Task: estimate the r2SCAN+rVV10 result for a surface Pd atom (bonded to 9 Pd, and to Cl of the adsorbate; level with the adsorbate-free surface's top heavy atom; one of 2 alike) beside intact adsorbed MoO2Cl2 on bare Pd(111) (coverage 0.95 per nm²) (remark: at best metastable, as a reacted form is lower).
Answer: lower end of the Pd–Pd bond-length range 2.71 Å, longest Pd-Pd bond distance 2.82 Å and interatomic distance of the Pd-Cl bond (substrate to adsorbate) 2.38 Å